First-principles data

We ran PET-OMAD-S+D3(BJ) (machine-learned potential) on cubic perovskite cesium cadmium chloride (+1% biaxial strain in the (001) plane) and found that its strain energy is 1.372 meV/atom and its mean in-plane stress (negative in compression) is 0.788 GPa.